First-principles data

rhombohedral ordered Hf0.2Ti0.8N (space group R-3m), zirconium dopant on a hafnium site (Zr_Hf), 1 in 4 by r2SCAN -> density of electronic states g(E) within roughly 0.4 eV on either side of the Fermi level 0.400 states/eV per atom
monoclinic Se5S (space group C2), neutral selenium-on-sulfur antisite defect (Se_S), 36-atom cell, Se-rich by PBE+D3(BJ) -> formation energy E_f 0.02 eV
orthorhombic ordered In0.5Ga0.5Se (space group Pmn21) by PBE+D3(BJ) -> unit-cell parameter a 3.885 angstrom, b-axis length 16.29 angstrom, c-axis lattice parameter 6.763 angstrom, density ρ 5.314 g/cm3, mean nearest-neighbor separation 2.510 angstrom, mean spacing of neighbouring layers 8.146 angstrom
VSe2, sheet, under +1.6% of biaxial strain in its plane by r2SCAN -> density of electronic states g(E) within roughly 0.4 eV on either side of the Fermi level 0.466 states/eV per atom, spin polarization near the Fermi level 54.28 %, max. atomic spin moment m_s 1.107 μB
trigonal In4Ga2As5Sb (space group P3m1) by PBE (remark: doubtful) -> modulus of rigidity (Hill average) 21.09 GPa, E_VRH 55.31 GPa, elastic stiffness c11 77.03 GPa, elastic stiffness c12 43.46 GPa, elastic stiffness c13 25.31 GPa, elastic stiffness c33 98.40 GPa
monoclinic TiSnSe2Te2 (space group Pm), free-standing 2D crystal, 2 layers by r2SCAN+rVV10 (remark: doubtful) -> work function φ 5.51 eV
3R-molybdenum disulfide, free-standing 2D crystal, 4 layers by r2SCAN+D3(BJ) (remark: doubtful) -> CBM depth below vacuum 4.34 eV; vs experimental value: MoS2 (P63/mmc): electron affinity 4 eV
cubic ordered In0.25Ga0.75As (space group P-43m) by r2SCAN -> atomic volume 24.1 A^3/atom
BiSbSeTe2 (space group P2/m), sheet, 1 layer by r2SCAN+D3(BJ) -> IP 5.29 eV
zinc-blende ZnTe(110), 8.7 Å film by WC -> CBM depth below vacuum 3.50 eV; vs experimental value: ZnTe (cubic, F-43m): electron affinity 3.5 eV
niobium diselenide (NbSe2), free-standing 2D crystal, under +0.5% of biaxial strain in its plane by r2SCAN -> density of electronic states g(E) within roughly 0.4 eV on either side of the Fermi level 0.691 states/eV per atom
SrMg2Bi2 (space group P-3m1), (11-20) surface, 7.2 Å film by PBEsol -> surface formation energy 0.61 J/m^2
rhombohedral In7P2As5 (space group R3m), germanium dopant on an arsenic site (Ge_As) (site 2 of 5), 20% Ge by LAK (remark: doubtful) -> total spin magnetic moment of the cell 0.313 μB, max. atomic spin moment m_s 0.117 μB
rock-salt aluminum nitride(110), 4.3 Å film by PBE -> work function φ 4.30 eV; vs experimental value: AlN (P63mc): work function 4.7 eV
hexagonal CaAgGe (space group P-62m), indium dopant on a silver site (In_Ag), 11.1% In by r2SCAN -> density of electronic states g(E) within roughly 0.4 eV on either side of the Fermi level 0.459 states/eV per atom
monoclinic gadolinium orthogallate (GdGaO3) (space group C2/m) by PBEsol (remark: without LO-TO splitting) -> highest optical phonon frequency at Γ 648 cm-1
cubic sodium thioarsenate (Na3AsS4) (space group I-43m), silicon dopant on an arsenic site (Si_As), 1 in 4 by PBEsol -> unit-cell parameter a 6.964 angstrom, average bond length at the dopant site (4 nearest neighbors) 2.139 angstrom, atomic volume change ΔΩ/Ω_0 -1.268 %
Al4PSbAs2 (space group Pm) by PBEsol -> bulk elastic modulus 70 GPa
Hg2STe (space group R3m) by LDA (remark: doubtful: it includes the strain energy of another functional's geometry) -> formation energy from the elements -0.14 eV per atom
hexagonal ordered W0.75Mo0.25S2 (space group P-6m2), tantalum dopant on a tungsten site (Ta_W) (site 1 of 2), 11.1% Ta by PBE+D3(BJ) (remark: doubtful) -> total spin magnetic moment of the cell 0.230 μB, max. atomic spin moment m_s 0.048 μB
L12 Pd3Sn (space group Pm-3m), (111) surface, 4.7 Å film by PBE -> work function φ 4.85 eV
Mg5S3Se2 (space group R3m), (11-20) surface, 8.2 Å film by PBE -> surface formation energy 0.48 J/m^2
cubic RhAl3 (space group Pm-3m), neutral aluminum monovacancy (V_Al), 32-atom cell, Rh-rich by PBE (remark: doubtful: it includes the strain energy of another functional's geometry) -> formation energy E_f -0.47 eV
trigonal TaWS3Se (space group P3m1) by PBE+D3(BJ) (remark: doubtful) -> density of electronic states g(E) within roughly 0.4 eV on either side of the Fermi level 0.353 states/eV per atom
trigonal In2GaP3(11-20) (space group P3m1), 6.1 Å film by PBE0@PBE -> calculated E_gap 1.84 eV
rhombohedral ordered Sc0.5Ga0.5N(11-20) (space group R-3m), 6.2 Å film by PBEsol -> mean nearest-neighbor separation 1.981 angstrom, film thickness t from the outermost nuclear positions 4.720 angstrom, shortest interatomic distance 1.927 angstrom
hexagonal ordered W0.5Mo0.5S2 (space group P-6m2), neutral native molybdenum interstitial (Mo_i), under -3% of biaxial strain in the (0001) plane, 24-atom cell by PBE+D3(BJ) -> maximum host-atom displacement Δr_max 0.954 angstrom
rhombohedral Mg6ZnS7 (space group R-3m) by B3LYP -> calculated largest spacing between adjacent energy levels near the Fermi level 3.328 eV, calculated gap between the highest occupied and lowest unoccupied levels 3.328 eV
rhombohedral ordered In0.5Al0.5P0.75As0.25 (space group R3m), neutral aluminum monovacancy (V_Al) (next to 3 As and 1 P), 32-atom cell by PBE (remark: doubtful) -> total spin magnetic moment of the cell 1.002 μB
rhombohedral ordered PbS0.5Se0.25Te0.25 (space group R3m), arsenic dopant on a selenium site (As_Se), 1 in 4 by PBEsol (remark: doubtful: it includes the strain energy of another functional's geometry) -> substitution energy E_sub 1.51 eV
cubic palladium (Pd) (space group Fm-3m), (001) surface, 15.5 Å film by WC -> calculated E_gap 0.00 eV; vs experimental value: bulk Pd (Fm-3m): band gap 0 eV (a metal, no gap)
trigonal WSSe (space group P-3m1), free-standing 2D crystal, 3 layers by LDA -> reciprocal of the direction-averaged inverse hole effective mass 0.680 m_0